Task: estimate the PBE result for Sr2BiNbO6 (space group P4/mmm, No. 123) (pressurized to 5 GPa).
Answer: mean atomic volume 15 Å³ per atom